DFT results

α-cristobalite SiO2(101) with 4.9 single silanols per nm², reaction In-O-H* + HfCl4 → In-O-HfCl3* + HCl (next cycle's ligand exchange; following O-H* + InMe3 → O-InMe2* + CH4 and then O-InMe2* + H2O → O-InMe(OH)* + CH4 and then O-InMe(OH)* + H2O → O-In(OH)2* + CH4; the grafted In is bonded to one O and one OH of the surface), 1.63 nm² cell
functional: RPBE//r2SCAN+rVV10
remark: r2SCAN+rVV10 missed its lab check on barriers
ΔE‡ (from the adsorbed state): 1.15 eV
transition-state energy relative to the separated reactants: 0.46 eV
reverse reaction barrier relative to the adsorbed product state: 0.03 eV
Ea,overall incl. desorption (largest energy increase from any state to a later one): 1.15 eV

a-HfO2 slab with 6.7 surface OH per nm², reaction butanal → butanal* (bound by its C and its O), lateral cell area: 1.19 nm²
functional: rev-vdW-DF2//r2SCAN+rVV10
remark: r2SCAN+rVV10 missed its lab check on barriers; one patch of a glass that a learned potential made
barrier height measured from the adsorbed state: 0.38 eV
transition-state energy relative to the separated reactants: -0.63 eV

bare Si(001)-2×1 slab with Ge substituted for all Si in the three topmost layers, reaction SiH3CH3(g) → SiH2CH3* + H* (dissociative adsorption) at the two atoms of one dimer (bare Ge and bare Ge), 2.36 nm² slab cell
functional: rev-vdW-DF2//r2SCAN+rVV10
remark: r2SCAN+rVV10 missed its lab check on barriers
ΔE‡ (from the adsorbed state): 0.68 eV
transition-state energy relative to the separated reactants: 0.31 eV
activation energy of the reverse reaction: 1.53 eV
overall activation energy, largest rise from any state to a later one: 0.68 eV

Si(100)-(2×1):H with one H per dimer atom, reaction SiH4 → SiH3* + H* (opening one of the surface's Si-Si bonds), lateral cell area: 1.18 nm²
functional: ωB97M-V//r2SCAN+rVV10
remark: r2SCAN+rVV10 missed its lab check on barriers
barrier height measured from the adsorbed state: 2.48 eV
transition-state energy relative to the separated reactants: 2.21 eV

bare β-Si3N4(0001), etch step CH3F(g) → CH3 (on 1 N) + F (on 1 Si) (CH3F breaking its C-F bond), 1.50 nm² cell
functional: rev-vdW-DF2//r2SCAN+rVV10
remark: not checked against measurements; a lower path may exist; the surface is metastable, as it has a lower form
barrier height ΔE‡ above the adsorbed pre-reaction complex: 0.61 eV
transition-state energy relative to the separated reactants: -0.40 eV
reverse barrier height: 3.79 eV